1. c-[CH(SiCl₂)CHCHCHCH] adsorbed on TaSi₂(10-12) with Si termination: RPBE//rev-vdW-DF2 (remark: the same calculation in rev-vdW-DF2 missed its lab check) formation energy (against HCl(g), SiH4(g), CH4(g) and H2(g)) 5.20 eV
2. SiBr₂N(CH₃)₂(ads) on TiSi(210) (Si-term., b < c < a): optB88-vdW//rev-vdW-DF2 (remark: the same calculation in rev-vdW-DF2 missed its lab check; some starts fell apart, so it may be short-lived) formation energy (against CH4(g), NH3(g), SiH4(g), HBr(g) and H2(g)) -2.21 eV
3. Rh(Me-amd) adsorbed on Rh(111), Me-amd: N,N'-dimethylacetamidinate: r²SCAN+rVV10//rev-vdW-DF2 (remark: the same calculation in rev-vdW-DF2 missed its lab check; the slab's lower magnetic state isn't used) formation energy (against Rh(s), CH4(g), NH3(g) and H2(g)) 4.84 eV
4. fluorine incorporated in place of oxygen in an amorphous oxide of In, Ga and Zn in the atomic ratio 3:1:2, O site originally coordinated by Ga (1.80 Å) and two In (2.07, 2.24 Å), E_F at the CBM, referenced to ½F₂ and ½O₂: DD-PBE0 (remark: a learned potential made the glass; not checked against measurements; one site in one model) formation energy (charge +1) -0.91 eV
5. O interstitial in 1:2:1 (In:Ga:Zn) amorphous In-Ga-Zn oxide, at a site where it rests at charge 0 as a peroxide ion, with O bonded to In at 2.14 Å, In at 2.20 Å, and O bonded to Zn at 2.01 Å, Zn at 2.21 Å, In at 2.25 Å, Fermi level at the conduction band minimum, against ½O2: r2SCAN (remark: a learned potential made the glass; not checked against measurements, and a related check on crystals missed; one site in one model) formation energy (charge 0) 0.56 eV, formation energy (charge -2) -0.83 eV
6. H_i point defect near the interface of a-SiO₂ on a-InGaZnO₄, z = 4.0 Å into a-InGaZnO₄ (z = 0 at interface 2), nearest bonded atoms 1 O at q = +1 and 1 Ga at q = -1, ε_F = ε_VBM of a-InGaZnO₄, μ set by molecular H₂: HSE06 (remark: one site in one model; its depth differs with its charge; not checked against measurements) formation energy (charge +1) -3.26 eV
7. RuO_ads on ruthenium (10-11): r²SCAN+rVV10//rev-vdW-DF2 (remark: the same calculation in rev-vdW-DF2 missed its lab check) formation energy (against Ru(s), H2O(g) and H2(g)) 0.34 eV
8. Ir(cyclo[C(CHCH3)CHCHCHCH]) adsorbed on Ir(111) precovered with 5.8 O per nm², 1.03 nm² of surface per periodic cell: optB88-vdW//rev-vdW-DF2 (remark: the same calculation in rev-vdW-DF2 missed its lab check on clean surfaces) formation energy (against Ir(s), CH4(g) and H2(g)) 6.85 eV, change in adsorption energy from the clean surface (positive if weaker) 0.42 eV
9. atomic H adsorbed on Al-terminated θ-CuAl2(001) precovered with 10.9 N per nm², 1.46 nm² cell: optB88-vdW//rev-vdW-DF2 (remark: the same calculation in rev-vdW-DF2 missed its lab check on clean surfaces; the surface itself rearranges; may include a further rebuilding of the surface) formation energy (against H2(g)) 0.13 eV, change in adsorption energy from the clean surface (positive if weaker) 0.27 eV
10. Cl on O's site in amorphous InGaZnO4 (cooled at 3 K/ps), at an O site originally bonded to Ga at 1.85 Å, Zn at 1.96 Å, In at 2.16 Å, In at 2.38 Å, Fermi level at the conduction band minimum, against ½Cl2 and ½O2: HSE06 (remark: a learned potential made the glass; not checked against measurements; one site in one model) formation energy (charge +1) 3.04 eV, formation energy (charge -1) 4.53 eV
11. CHCHCC_ads on copper (111): optB88-vdW//rev-vdW-DF2 (remark: the same calculation in rev-vdW-DF2 missed its lab check) formation energy (against CH4(g) and H2(g)) 6.82 eV
12. one extra H2O molecule (intact or dissociated into two OH groups) in amorphous In-Ga-Zn-O (In:Ga:Zn = 5:1:6), at a site beside a void where it rests at charge 0 as a whole molecule, with O bonded to Zn at 2.05 Å, Zn at 2.29 Å, Fermi level at the conduction band minimum, against water vapour: HSE06 (relaxed in HSE06) (remark: a learned potential made the glass; not checked against measurements, and a related check on crystals missed; without dispersion; one site in one model) formation energy (charge 0) -1.06 eV